DFT results

## amorphous In-Ga-Zn oxide (In:Ga:Zn = 4:1:1), Zn atom (neighbours O at 1.94, 1.94, 2.00 and 2.11 Å; nearest metal In at 2.97 Å), defect-free, quenched sample 6
LAK ΔSCF on r²SCAN geometries results
remark: not checked against measurements; a learned potential made the glass
ΔE_B(Zn 2p) with respect to the pristine-film Zn average: 0.13 eV

## amorphous oxide with a metal composition of In:Ga:Zn = 10:1:1, Zn atom (neighbours O at 2.09, 2.11, 2.13, 2.17 and 2.40 Å; H at 1.78 Å; nearest metal Zn at 2.78 Å; 1.78 Å from the defect) at interstitial H (charge -1; as H on metal; nearest metals Zn at 1.8 Å, In at 1.9 Å, In at 2.9 Å, In at 3.3 Å and In at 3.4 Å)
HSE06 ΔSCF on r²SCAN geometries results
remark: not checked against measurements; a learned potential made the glass; the structure isn't a minimum in HSE06; usually not the lowest form at this charge; without the cell's charged background, about 0.2 eV higher per unit of positive charge
ΔE_B(Zn 2p) with respect to the pristine-film Zn average: -0.27 eV

## all-amorphous Al₂O₃-on-InGaZnO₄ stack, Zn atom (bonded to 4 O at 1.96 to 2.02 Å; 2.5 Å from the defect's centre; 3.9 Å into the amorphous InGaZnO4 from the interface) at an O vacancy with added H (charge +3; 1.6 Å into the amorphous InGaZnO4 from the interface) in a stack
HSE06 ΔSCF results
remark: atoms' shifts narrowly missed their lab check; one small model of the interface; includes a wider rearrangement of the stack; an unsure alignment; atoms move off their sites; the passivant doesn't stay bonded at the defect
Zn 2p core-level shift with respect to the mean binding energy in the interior of a-InGaZnO₄ without the defect: 1.17 eV

## gallium arsenide, complex formed by antisite As on the Ga sublattice and Zn incorporated on the Ga sublattice, charge -1, atom: Zn with 4 As at 2.43 to 2.46 Å, part of the defect
PBEsol ΔSCF on r²SCAN geometries results
remark: such values missed their lab check, which had only other elements; one k-point can split like atoms by about 0.3 eV
ΔE_B(Zn 2p) relative to Zn_Ga (q = -1): 0.08 eV

## amorphous oxide with a metal composition of In:Ga:Zn = 1:1:4, Zn atom (neighbours O at 1.88, 2.01 and 2.02 Å; H at 1.63 Å; nearest metal Zn at 2.72 Å; 1.63 Å from the defect) at an O vacancy with one H 3.4 Å away (charge -1; as H on metal; the missing O was bonded to 1 Ga and 2 Zn; the metals nearest to the vacant site are Zn at 1.6 Å, Zn at 1.7 Å, Zn at 2.1 Å, Zn at 2.2 Å and Zn at 3.3 Å)
LAK ΔSCF on r²SCAN geometries results
remark: not checked against measurements; a learned potential made the glass; it may ionize in a larger cell; metals trap two of the electrons, and in HSE06 such forms are almost never as stable as charge +1; includes a lasting rearrangement of the glass; without the cell's charged background, about 0.2 eV higher per unit of positive charge
ΔE_B(Zn 2p) with respect to the pristine-film Zn average: 0.18 eV

## amorphous oxide with a metal composition of In:Ga:Zn = 4:2:3, Zn atom (neighbours O at 1.91, 1.97 and 2.14 Å; H at 1.64 Å; nearest metal In at 3.03 Å; 1.64 Å from the defect) at an O vacancy holding one H (charge -1; as H on metal; the missing O was bonded to 1 In, 1 Ga and 2 Zn; nearest metals Zn at 1.6 Å, Ga at 1.7 Å, Zn at 2.0 Å, In at 2.6 Å and Zn at 3.2 Å)
HSE06 ΔSCF on r²SCAN geometries results
remark: not checked against measurements; a learned potential made the glass; it may ionize in a larger cell; metals trap two of the electrons, and in HSE06 such forms are almost never as stable as charge +1; without the cell's charged background, about 0.2 eV higher per unit of positive charge
ΔE_B(Zn 2p) with respect to the pristine-film Zn average: 0.13 eV

## a-In-Zn-O (cation ratio In:Zn = 2:1), Zn atom (with a share of the trapped electrons; neighbours O at 1.96, 1.99 and 2.08 Å; nearest metal In at 2.82 Å; 4.08 Å from the defect) at interstitial H (charge -1; as a hydroxyl; nearest metals Zn at 2.5 Å, In at 2.5 Å, Zn at 2.5 Å, In at 2.9 Å and Zn at 3.1 Å)
LAK ΔSCF on r²SCAN geometries results
remark: not checked against measurements; a learned potential made the glass; it may ionize in a larger cell; metals trap two of the electrons, and in HSE06 such forms are almost never as stable as charge +1; without the cell's charged background, about 0.2 eV higher per unit of positive charge
ΔE_B(Zn 2p) with respect to the pristine-film Zn average: -0.17 eV

## a-Ga-Zn-O (cation ratio Ga:Zn = 1:2), Zn atom (neighbours O at 1.97, 2.02, 2.03 and 2.10 Å; nearest metal Ga at 2.86 Å; 3.79 Å from the defect) at an O vacancy (charge +2; the missing O was bonded to 1 Ga and 3 Zn; nearest metals Ga at 2.1 Å, Zn at 2.4 Å, Zn at 2.4 Å, Zn at 2.6 Å and Zn at 3.3 Å)
HSE06 ΔSCF on r²SCAN geometries results
remark: not checked against measurements; a learned potential made the glass; includes a lasting rearrangement of the glass; without the cell's charged background, about 0.2 eV higher per unit of positive charge
ΔE_B(Zn 2p) with respect to the pristine-film Zn average: 0.32 eV